Calculated properties

formula; space group; system; method; remark; result
oxygen interstitial near the heterointerface of an amorphous HfO2 film on amorphous Al2O3; -; depth of 0.9 Å in amorphous Al2O3 from interface 2, 2 O neighbor(s) in charge state +2, 2 Al and 2 Hf neighbor(s) in charge state -2; r²SCAN; "one site in one model; one charge is only metastable; the glass itself may hold the carrier; the defect moves or rebonds away from this site; not converged with the cell's size; its depth differs with its charge; the same calculation in HSE06 missed its lab check"; "thermodynamic transition level ε(+2/0) relative to the valence band maximum of amorphous HfO2 -0.02 eV; thermodynamic transition level ε(+1/0) relative to the valence band maximum of amorphous HfO2 -0.20 eV"
decomposition of surface-bound HCOOH to surface-bound HCOO and H on Mo(321) with 6.3 coadsorbed Br atoms per nm²; -; slab area 1.11 × 10⁻¹⁴ cm² per cell; rev-vdW-DF2; -; "TS O···H distance (bond cleavage) 1.23 Å; modulus of the imaginary harmonic frequency of the transition structure on a rigid slab 1122 cm⁻¹; q_Bader(ads) at the TS -0.40 e; ZPVE correction to the forward barrier height -0.13 eV"
germanium telluride (GeTe); R3m; polar rhombohedral structure, in uniaxial strain normal to (0001), lateral lattice held; r²SCAN; -; minimum acoustic wave modulus ρv_min² (13.5% strain in tension) 0.1 GPa
4H-silicon carbide; P63mc; Sc_Si–F_C complex, 4H polytype, charge +2, on the C site with 4 Si at 1.88 to 1.90 Å and the Si site with 4 C at 1.88 to 1.89 Å, atom: Sc with 3 C at 2.08 to 2.14 Å and 1 F at 2.09 Å, part of the defect; PBEsol ΔSCF on r2SCAN geometries; such values missed their lab check, which had only other elements; Sc 2p binding energy minus that of scandium substituting for silicon in charge state -1 1.95 eV
hafnium diboride (HfB2); P6/mmm; AlB2-type, (0001)[1-100] shear, other stress components relaxed; r²SCAN; past the first instability in r2SCAN; "shortest interatomic distance d(Hf–B) at the highest stress for pairs that were neighbours before straining 2.34 Å; longest Hf-B distance at maximum stress among pairs that are neighbours in the undeformed lattice 2.96 Å; shortest B–B bond length at peak stress among bonds present in the unstrained crystal 1.79 Å; longest B–B bond length at peak stress (bonds as defined in the unstrained crystal) 1.81 Å"
α-cristobalite SiO2(101) with 4.9 single Si-OH groups per nm²; -; "reaction O-WCl4* + H2O + H2O → O-WCl3(OH)* + HCl + H2O (co-reactant's ligand exchange; following O-H* + WCl5 → O-WCl4* + HCl; the grafted W is bonded to one O and one OH of the surface), slab model with a 1.63 nm² lateral cell"; r2SCAN+rVV10; -; W-O bond length of the newly formed bond in the product 1.87 Å
amorphous multicomponent oxide with In, Ga and Zn cations in a mole ratio of 2:1:3; -; "O atom (of a hydroxyl; neighbours Zn at 2.10 Å (which has 4 O), In at 2.24 Å (6 O), In at 2.30 Å (6 O); H at 0.984 Å; 0.98 Å from the defect) at interstitial H (charge +1; as a hydroxyl; nearest metals Zn at 2.4 Å, Zn at 2.4 Å, In at 2.5 Å, In at 2.6 Å and In at 2.7 Å)"; r2SCAN ΔSCF; "a learned potential made the glass; without the cell's charged background, about 0.2 eV higher per unit of positive charge"; EB(O 1s) − ⟨EB(O 1s, defect-free film)⟩ 1.43 eV
aluminum nitride (AlN); -; Ti_Al–Ga_Al complex, charge 0, spin 1/2, about C1 symmetry, nucleus: Al with 4 N at 1.88 to 1.90 Å, 3.0 Å from the atom with the most spin; DD-PBE0 on HSE06 geometries; -; atomic spin population (Voronoi partitioning) 0.004 electrons
one Nb atom on free-standing monolayer 1H-MoS2 with O in place of both S atoms of one column; -; -; RPBE on r2SCAN+rVV10 geometries; the same calculation in r2SCAN+rVV10 missed its lab check; "transition-state energy for penetration relative to the free atom -0.50 eV; energy at the through-sheet saddle point with respect to an adatom on the defect-free sheet 1.66 eV"
gaseous Si(GeH3)Cl3; -; name: trichloro(germyl)silane; binary-encounter-Bethe (BEB) theory on Hartree-Fock orbitals with an ωB97M-V threshold; this method missed its lab check; peak electron-impact total ionization cross section (TICS) 15.8 Å²
silicon (Si); -; Cl_i–Bi_Si complex, overall spin moment 1 μB when the defect charge is +1, 0 μB when it is 0; r²SCAN; "it has rearranged away from the named sites; one charge is never the lowest (negative U); the pair isn't bound at some charges; such values missed their lab check"; "E(q = +1, Req of q = 0) − E(q = +1, Req of q = +1) 0.11 eV; S (q = +1, from the q = 0 geometry) 12; effective phonon energy ħΩ in charge state +1, along the +1/0 configuration coordinate 9 meV; E(q = 0, Req of q = +1) − E(q = 0, Req of q = 0) 0.11 eV; S (q = 0, from the q = +1 geometry) 12; effective phonon energy ħΩ in charge state 0, along the +1/0 configuration coordinate 9 meV"
pristine (0001) facet of β-phase Si3N4; -; I atom (bonded to Si of the surface) of reacted SiH2I2 (split into H2ISi (on N and Si) and I (on Si)), adsorbed at a surface density of 0.67 × 10¹⁴ per cm²; r2SCAN on r2SCAN+rVV10 geometries; "the surface is metastable, as it has a lower form; other products may be lower"; "ground-state partial charge on I from Bader analysis -0.54 e; net Bader charge of the core-ionized iodine atom, core-hole charge included 0.11 e; increase in the adsorbate's Bader electron population with the core hole (an overestimate of the charge transfer) 0.32"
aqueous conversion of [Ca(C2HO4)(H2O)6]⁺ (dodecahedral, singlet, ligand bound by 2 carboxyl O, protonated at carboxyl O) to [Ca(C2HO4)(H2O)7]⁺ (dodecahedral, singlet, ligand bound by 1 carboxyl O, protonated at carboxyl O); -; "balanced by liquid water; ligand, in any protonation state: oxalate"; ωB97M-V/SMD//B3LYP-D4 with 12 explicit outer waters and a learned potential's vibrations; "not checked against measurements; unsure by about 10 kJ/mol"; change in standard Gibbs free energy at 25 °C 13.0 kJ/mol
Si(001)/SiO2 interface; -; Si dangling bond (backed by three Si, a centre of the Pb family) near the interface, 0.9 Å into the Si from interface 1, total charge 0, reaction: Si-H + HF → Si-F + H2; HSE; "one path at one site in one model; not checked against measurements"; "E(initial) w.r.t. isolated passivated site (q = 0) + gas-phase HF 0.15 eV; ΔETS relative to a lone neutral passivated DB and HF gas 1.64 eV; energy of the final configuration relative to an isolated uncharged passivated centre and one HF molecule in vacuum -0.59 eV; total-energy change from separated reactants to separated products -0.76 eV"
interstitial F at the metastable form of the coincidence interface of C54 TiSi2(001) with N-terminated TiN(111); -; one solute atom in 1.38 nm², cells matched 7:19 at the surfaces, in-plane twist 4.2°, TiN strains -3.1% and -3.6%, abc setting ordered shortest to longest; RPBE; "the same calculation in r2SCAN missed its lab check; an idealized interface, with no sites tried inside the TiN; the clean interface may be only metastable; the fracture surfaces are metastable; the host has moments that may be an artifact; the conductor would break within itself first"; Rice-Wang embrittlement energy per solute atom, signed negative for embrittlers and positive for cohesion enhancers, solute ending up on the TiN fracture surface -1.09 eV
monoclinic zirconia; -; Y_Zr–C_O complex, charge 0, spin 1/2, on the O site with 3 Zr at a mean 2.09 Å, about C1 symmetry, nucleus: Y with 6 O at 2.17 to 2.36 Å and 1 C at 2.87 Å, part of the defect, 2.87 Å from the atom with the most spin; PBEsol on HSE06 geometries; -; atomic spin population (Voronoi partitioning) 0.004 electrons
NH3-promoted aqueous hydrolysis of Si(OH)3-H at the Si-H bond; -; 3 additional explicit water molecules, 1 M etchant, associative mechanism; DLPNO-CCSD(T)/CBS//B3LYP-D4 plus ωB97M-V/SMD solvation; this method missed its lab check; Gibbs free energy change from the separated reactants to the product complex at 25 °C -54.8 kJ/mol
the gas-phase addition MoO2Br2 + HBr → MoO(OH)Br3; -; -; ωB97X-D3(BJ); -; Hirshfeld charge of the molybdenum atom in the product 0.80 e
acid dissociation [Mn(H3SiO4)(H2O)5]⁺ ⇌ [Mn(H3SiO4)(OH)(H2O)4] + H⁺ in water; -; ligand, in any protonation state: silicate; LC-ωPBE-D3(BJ)/SMD//B3LYP-D4 with no outer waters and a literature proton hydration energy; "the same calculation in ωB97M-V/SMD missed its lab check; the method's mean absolute error on like measurements is 4.1 log units"; −log Ka at 25 °C 12.3
polar orthorhombic (Pca21) Hf0.5Zr0.5O2 with Ho on 18.8% of the cation sites and compensating vacancies on 4.69% of the O sites; -; stress-free, one quasi-random Hf13Zr13Ho6O61 cell; r2SCAN+rVV10; "the polar phase is strongly distorted; a more distorted form of the stress-free polar phase is lower"; "effective coordination of Ho atoms 6.7; average length of bonds to Ho 2.283 Å; effective coordination of Hf atoms 6.5; average length of bonds to Hf 2.124 Å; effective coordination of Zr atoms 6.4; average length of bonds to Zr 2.137 Å"
amorphous CaMgSi2O6; -; reaction Si-O + NH3 → Si-NH2 + H-O of one molecule with one Si-O bond, at one 1.65 Å bond picked for a low product, with the attacked Si bonded to 4 O, and the leaving O to 1 Si and 2 Mg at angles of 113° and 125° to the bond; transition-state theory on r2SCAN+rVV10; "not checked against measurements; a learned potential made the glass; other bonds change too; includes the molecule's move from another atom, where it may react more easily; no tunnelling or back reaction"; "log₁₀(k0/s⁻¹) at 25 °C, with the zero-point term absorbed into the prefactor k0 13.0; log₁₀(k0/s⁻¹) at 400 °C, with the zero-point term absorbed into the prefactor k0 12.5; log₁₀(k0/s⁻¹) at 900 °C, with the zero-point term absorbed into the prefactor k0 12.3"
reaction SiH3CH3* → CH3* + SiH3* on Si-terminated NbSi2(10-12) precovered with 7.8 CH3 per nm²; -; slab area 1.53 × 10⁻¹⁴ cm² per cell; r2SCAN+rVV10//rev-vdW-DF2; "the same calculation in rev-vdW-DF2 missed its lab check on clean surfaces' barriers; the surface itself rearranges; the layer rearranges into a higher form than its reference, and a lower one may exist; the barrier may be far too high, as the path may not begin at the reactant's lowest pose; may include a further rebuilding of the surface; only an estimate, as no saddle converged"; reverse Ea relative to isolated adsorbed products 0.91 eV
α-alumina; -; Al_i, net magnetization 1 μB (q = 0), 0 μB (q = -1), metastable geometry for q = 0; r²SCAN; such barriers missed their lab check, and real ones can be far lower; "classical barrier to electron trapping by the defect in charge state 0, from configuration-coordinate curves 0.10 eV; Eb (Marcus), electron capture, q = 0 0.08 eV"
the gas-phase ligand exchange MoH2Cl2 + BH3 → MoH3Cl + BH2Cl; -; -; ωB97X-D3(BJ); -; "entropy of activation along the spin-triplet route from free reactants at 298 K (1 bar standard state) -143.3 J/(mol K); vibrational zero-point energy of the triplet transition state relative to that of the isolated reactants 12.0 kJ/mol"
interstitial H near the interface of SiO2 on relaxed Si0.75Ge0.25(001); -; 8.6-Å depth in Si0.75Ge0.25 relative to interface 1, 2 Si first neighbours at q = +1 versus 1 at q = -1; HSE; "one site in one model; a metastable level; its depth differs with its charge; this method missed its lab check"; "thermodynamic charge-state transition energy (0/-1) from the valence band top of Si0.75Ge0.25 0.28 eV; Ec − E(0/-1), Si0.75Ge0.25 0.73 eV; thermodynamic transition level ε(0/-1) relative to the valence band maximum of amorphous SiO2 4.45 eV; separation between the amorphous SiO2 conduction-band edge and the 0/-1 trap level, EC − Et 3.03 eV"
clean InAs(111)B-2×2; -; reaction GaCl3(g) → GaCl2* + Cl* (dissociative adsorption) at two atoms of one trimer (bare As and bare As), 1.92 nm² cell; RPBE//r2SCAN+rVV10; r2SCAN+rVV10 missed its lab check on barriers; "activation energy from the adsorbed state 1.25 eV; apparent activation energy (TS relative to the separated reactants) 1.18 eV; activation energy for the back reaction 0.77 eV"
Mg at the fcc Al Σ13 (510)[001] symmetric tilt boundary; -; energetically preferred site, 1.22 nm² of boundary area per solute atom; r²SCAN; -; "shortest Mg-Al distance from the solute 2.96 Å; Bader charge of the magnesium solute 1.51 e; site volume of the Mg solute from Voronoi tessellation 21.7 Å³"
Zn-on-Si substitutional defect near the amorphous SiO2/amorphous InGaZnO4 heterointerface; -; 2.1 Å from interface 2 in a-SiO2, coordinated by 4 O; HISS; "one site in one model; one charge is only metastable; includes a wider rearrangement of the stack; involves a charge at which the stack's own anions bond to each other; not converged with the cell's size; the same calculation in HSE06 missed its lab check"; thermodynamic transition level ε(+1/0) relative to the valence band maximum of amorphous InGaZnO4 -0.48 eV
RuOF4 + BCl3 → RuOClF3 + BCl2F (gas-phase ligand exchange); -; -; ωB97X-D3(BJ); -; "298 K reaction entropy at 1 bar 19.8 J/(mol K); ΣZPE(products) − ΣZPE(reactants) 1.2 kJ/mol"
InAl7N8; Cm; vanadium-for-aluminum substitution, ordered compound, not a random alloy, Wyckoff site 4b, 4 × N at d_avg = 1.90 Å; DD-RSH-CAM; this method missed its lab check on levels; PL FWHM (300 K, electron capture, initial charge +1) 0.69 eV
H_Zr defect 4.6 Å beneath the Si-terminated (021) surface of ZrSi2; -; axes c < a < b, H sits at the side of the vacancy, whose formation is included; BEEF-vdW on rescaled rev-vdW-DF2 geometries; the same calculation in rev-vdW-DF2 missed its lab check on pure metals; substitution energy E_sub, H on Zr site, μ_H = ½ μ(H2, gas), μ_Zr = μ(bulk Zr) 4.65 eV
reactant complex of the gas-phase abstraction Si(CH3)3(N(CH3)2) + O → Si(CH2)(CH3)2(N(CH3)2) + OH; -; triplet multiplicity; r2SCAN-D4//ωB97X-D3(BJ); not checked against measurements; ΔH_298 with respect to the isolated reactants -62.8 kJ/mol